DLPNO-CCSD(T)/CBS//B3LYP-D4 plus ωB97M-V/SMD solvation predicts that Si-H bond oxidation by H2O2 in water (SiGe cluster model SiH(GeH3)F-H) (multistep oxidation in 1 M etchant with 3 extra explicit solvent waters) (remark: this method missed its lab check) has a ΔG_RC relative to isolated reactants (T = 25 °C) of 29.8 kJ/mol, a ΔG_IM relative to the sum of the isolated reactants (adduct intermediate, T = 25 °C) of 52.9 kJ/mol, a free energy of the second transition state (formation of the H-O bond with cleavage of the Si-H and O-O bonds) with respect to the isolated reactants at 25 °C of 108.2 kJ/mol and a G(product complex) − G(separated reactants) at 25 °C of -431.5 kJ/mol.